Calculated properties

r2SCAN+rVV10 gives a surface O atom (bonded to Si, and to Hf of the adsorbate; 0.5 Å below the adsorbate-free surface's top heavy atom; one of 2 alike) beside the adsorbed product of the step O-H* + O-HfBr3* → (O)2HfBr2* + HBr (earlier: HfBr4 binds at O-H and loses Br as HBr) on amorphous SiO2 with 4.1 OH groups/nm² (θ = 0.69 nm⁻²) (remark: one small patch, and a learned potential made the glass; the surface is metastable, as it has a lower form; the product may have lower forms) a length of the O–Si bond of 1.62 Å and an interatomic distance of the O-Hf bond (substrate to adsorbate) of 1.90 Å.